Computed values

GGA-PBEsol gives the open step along [11-2] on the (111) surface of Al (Fm$\bar{3}$m, #225) (1 ML high, unreconstructed) (remark: the same calculation in r2SCAN+rVV10 missed its lab check) a step formation energy β per unit length extrapolated to infinite terrace width from 5.7–14.2 Å wide terraces of 97.2 meV/Å. ωB97M-V//r2SCAN+rVV10 predicts that the reaction Y* + 3 F* + 3 Hacac(g) → Y vacancy + Y(acac)3(g) + 3 HF(g) at a top Y atom (originally bonded to 3 O and 3 F) on fluorinated bixbyite Y2O3(111), with 3.1 F per nm² (1.94 nm² cell) (remark: r2SCAN+rVV10 missed its lab check on which materials etch) has an energy change of the overall reaction per etched atom of 7.38 eV. HSE06 on r2SCAN+rVV10 geometries predicts that Pca2_1 Hf$_{0.5}$Zr$_{0.5}$O$_{2}$:(Al,Ti) with 12.5% Al and 6.25% Ti on the cation sublattice and 3.12% charge-compensating V_O on the O sublattice (mechanically free, single SQS configuration Hf$_{13}$Zr$_{13}$Al$_{4}$Ti$_{2}$O$_{62}$, uniform polarization flip, spacer layers turn polar and polar layers turn into spacers) (remark: not checked against measurements; a more distorted form of the stress-free polar phase is lower) has an energy barrier for polarization reversal of 36.1 meV per formula unit. GGA-PBEsol gives perovskite CaTiO$_{3}$ with 1 substitutional Mg_Ti and 1 V_O in 8 formula units (lowest-energy configuration found, zero stress, space group P1, pseudocubic axes with a ≤ b ≤ c) (remark: not checked against measurements) a lattice parameter a of 3.804 Å, a b-axis lattice constant of 3.818 Å, a lattice constant c of 3.821 Å, a volume per formula unit of 55.48 Å3, an average inter-octahedral bond angle at the shared anions of 153.5 deg and a maximum angular distortion of the unit cell from 90° of 1.1 deg. ωB97M(2)//PBE0-D3(BJ) predicts that the gas-phase reaction [InCl2(OtBu)]2 → 2 InCl2(OtBu) (remark: not checked against measurements) has a Δ$_{diss}$H(298 K) of 263.4 kJ mol⁻¹. r2SCAN + Boltzmann transport with electron-phonon scattering gives D022 Al$_{3}$Nb (I4/mmm, #139) (remark: this method missed its lab check) a ρ$_{ph}$ along the a axis at 295 K of 24.3 μΩ·cm, a phonon-limited electrical resistivity along c at 295 K of 21.2 μΩ·cm, a phonon-limited resistivity 3/Tr(σ) at 295 K of 23.2 μΩ·cm and an electron mean free path λ at 295 K, from the ρλ product and the phonon-limited resistivity of 33.9 nm. r2SCAN+rVV10//rev-vdW-DF2 gives the reaction Ru(C2H5)Cp(CO)2(g) + 16 H2O(g) → Ru(s) + 9 CO2(g) + 21 H2(g) (remark: this method missed its lab check, putting depositions too far uphill) a ZPE-uncorrected reaction energy (electronic energies only) of 8.38 eV, a free energy of reaction, ΔG$_{r}$, at 200 °C and a partial pressure of 1 bar for each gas of -1.77 eV, a free energy of reaction, ΔG$_{r}$, at 300 °C and a partial pressure of 1 bar for each gas of -3.12 eV and a free energy of reaction, ΔG$_{r}$, at 400 °C and a partial pressure of 1 bar for each gas of -4.52 eV. rev-vdW-DF2//r2SCAN+rVV10 gives MoO2Cl2 adsorbed on a full inhibitor layer of 1,3-dimethylimidazol-2-ylidene (bound by IMe → C5H7N2* + ½ H2; 3.4 per nm²), less one molecule per cell, on clean TiN(100) (simulation cell cross-section 1.78 nm²) (remark: not checked against measurements; its electronic state is in doubt) an adsorption energy for molecular (undissociated) adsorption, negative if favourable of -4.06 eV. r²SCAN predicts that a Co dopant on a Si site in TaSi$_{2}$ (tantalum silicide) (P6$_{2}$22, #180) (remark: not checked against measurements; it's magnetic in only some functionals) has a formation energy above that of the most favorable Co site, at the Ta-rich extreme where the formation energy of a native defect falls to zero of 0.00 eV, a formation energy above that of the most favorable Co site, at the Si-rich extreme where the formation energy of a native defect falls to zero of 2.97 eV and a formation energy relative to the most stable Co site, at the midpoint of the chemical potential range of 0.00 eV. transition-state theory on HSE06-D3(BJ)//r2SCAN+rVV10 predicts that tricarbonyl(2,3-dimethylbutadiene)ruthenium adsorbed on a full inhibitor layer of acetic acid (bound by AcOH + OH* → C2H3O2* + H2O; 3.4 per nm²), less one molecule per cell, on a-SiO$_{2}$ (4.1 OH/nm²) (cell footprint 1.45 nm², gas pressure set to 10 Pa) (remark: not checked against measurements; one patch of a glass that a learned potential made; the slab has a lower form; with estimated vibrations) has a log10 of the equilibrium fractional coverage of the molecular (non-dissociated) precursor state at 250 °C, ignoring its reactions of -8.1. r2SCAN on r2SCAN+rVV10 geometries predicts that a surface Si atom (bonded to F and 3 Si; 1.6 Å below the surface's top heavy atom; one of 9 alike) of F-terminated Si(111) (one F per top-layer Si atom) (remark: an idealized termination) has a net Bader charge of the silicon atom in the ground state of 0.75 e and a net Bader charge of the core-ionized silicon atom, core-hole charge included of -0.30 e. ωB97X-D3(BJ) predicts that the ligand-exchange pathway from SiHCl$_{3}$ + Al(CH$_{3}$)$_{3}$ to SiCl$_{3}$CH$_{3}$ + AlH(CH$_{3}$)$_{2}$ in the gas phase has a length of the reacting Si–H bond in the first reactant of 1.47 Å, a Mayer's bond order for the reacting silicon-hydrogen bond in the first-listed reactant of 0.94, a Hirshfeld charge of Si in the first reactant of 0.35 e, a bond distance d(Al–C) (reactant 2, reacting bond) of 1.96 Å, a Mayer bond order (MBO) of the reactive Al–C bond in the second reactant of 1.05 and a Hirshfeld partial charge on the Al atom of the second reactant of 0.59 e. r²SCAN gives oxygen interstitial (O_i) in a-InGaZnO$_{4}$ quenched at a rate of 270 K/ps (charge 0, as a peroxide ion, with O bonded to Zn at 1.91 Å, Zn at 1.98 Å, and O bonded to Ga at 1.91 Å, Zn at 2.16 Å) (remark: a learned potential made the glass) a bond length d(O-O) of 1.481 Å, a highest harmonic vibrational frequency of the defect atoms (host fixed) of 886 1/cm and an average Bader charge of those O atoms of -0.70 e. GGA-PBEsol gives monoclinic P21/c HfO$_{2}$ (in-plane cell vectors of the polar phase's (101) plane scaled by -2% biaxial strain, own orientation of lowest energy) (remark: not checked against measurements; the monoclinic phase is strongly distorted) an energy relative to the polar orthorhombic Pca2_1 film of 19.9 meV per formula unit. r²SCAN gives Hf$_{0.5}$Zr$_{0.5}$O$_{2}$ in the monoclinic P21/c phase with cation-site fractions of 6.25% Gd and 3.12% Ti and a compensating O-site vacancy fraction of 1.56% (fully relaxed, single Zr$_{15}$Hf$_{14}$Gd$_{2}$TiO$_{63}$ SQS) (remark: not checked against measurements) an E − E_Pca2_1 of -47.3 meV per formula unit. r2SCAN+rVV10 with HSE06 band edges gives a vanadium dopant on an In site in InP (indium phosphide) (remark: less sure for a partly filled d or f shell; a charge may not be stable; this method missed its lab check) a (+/0) donor level above the valence band of 0.07 eV and a (+/0) donor level below the conduction band of 1.35 eV. r²SCAN predicts that heavily boron-doped 4H-SiC (P6_3mc) with 1.56% silicon-site substitution (7.6×10²⁰ cm⁻³) (periodic array of neutral dopants, site beside 4 C (hexagonal), at the undoped r2SCAN lattice, site symmetry 3m) (remark: not checked against measurements; another form is close in energy, and other methods may prefer it) has a lattice strain parallel to c on releasing the cell constraint of -0.123 %, a relative change in lattice parameter perpendicular to c at zero stress of -0.175 %, a fractional lattice constant change divided by dopant number density of -2.09 Å3 and a calculated shift in band-gap energy when only the dopants' lattice strain is included of -0.003 eV. transition-state theory on rev-vdW-DF2//r2SCAN+rVV10 gives HfCl4 adsorbed on a full inhibitor layer of HCOOH (bound by HCOOH → CHO2* + ½ H2; 7.4 per nm²) on bare tungsten(110) (cell footprint 1.48 nm², gas pressure set to 10 Pa) (remark: not checked against measurements; with estimated vibrations) a log10 of the equilibrium fractional coverage of the molecular (non-dissociated) precursor state at 250 °C, ignoring its reactions of -1.1. r2SCAN+rVV10 gives Sb/h-BN free-standing monolayer with a pentagon-heptagon grain boundary, tilt angle 21.8°, homoelemental B-B bonds (one Sb atom) (deposited from above, final relaxed position) (remark: this method missed its lab check) an out-of-plane position relative to the sheet center plane of 2.47 Å. rev-vdW-DF2 predicts that the reaction H2* + Cl* → HCl* + H* on Mo/Si-terminated tetragonal MoSi2(110) (remark: not checked against measurements) has a reaction energy E$_{rxn}$, non-interacting separate adsorbates of 1.31 eV. r²SCAN predicts that polar o-Hf$_{0.5}$Zr$_{0.5}$O$_{2}$ with 6.25% of the cations replaced by Gd and 1.56% of the O sites left vacant as compensation (single-domain (111) epitaxial film at -3% in-plane biaxial strain, single Hf$_{15}$Zr$_{15}$Gd$_{2}$O$_{63}$ SQS, 1 ∥ long axis, 3 ∥ polarization defined relative to the fluorite phase) (remark: not checked against measurements) has a C$_{44}$ of 83 GPa, a C$_{55}$ of 75 GPa and a C$_{66}$ of 115 GPa. a collision-limit estimate on ωB97M-V//PBE0-D3(BJ) gives the gas-phase reaction Rh(hfac)(chd) → Rh(chd) + hfac (chd: 1,3-cyclohexadiene, hfac: hexafluoroacetylacetonato) (remark: not checked against measurements; unsure, as CCSD(T) disagrees; a structure keeps a stray imaginary mode) a log10 of the upper limit to the high-pressure-limit rate constant (s⁻¹) at 200 °C of -30.1, a log10 of the upper limit to the high-pressure-limit rate constant (s⁻¹) at 300 °C of -21.0 and a log10 of the upper limit to the high-pressure-limit rate constant (s⁻¹) at 400 °C of -14.6. r2SCAN+rVV10//rev-vdW-DF2 gives F atom transfer from adsorbed CH$_{3}$F to the Si-terminated Mo$_{3}$Si(110) surface, leaving CH$_{3}$* (remark: not checked against measurements) a reaction energy E$_{rxn}$, non-interacting separate adsorbates of -1.87 eV. HSE predicts that a Si dangling bond (backed by three Si, a model of the Pb1 centre) with added OH near the interface of SiO2 on Si(001) (0.7 Å into the Si from interface 2) (remark: one site in one model; the site was built around H, so may be tight; a lower structure may be missing; not checked against measurements) has an OH binding energy (positive = bound) vs. the free radical, charge state 0 before and after of 4.62 eV, a binding energy (positive if bound) relative to a free OH radical (Fermi level at the VBM of Si) of 4.62 eV, a binding energy (positive if bound) relative to a free OH radical (Fermi level at mid-gap of Si) of 4.62 eV and a binding energy (positive if bound) relative to a free OH radical (Fermi level at the CBM of Si) of 4.44 eV.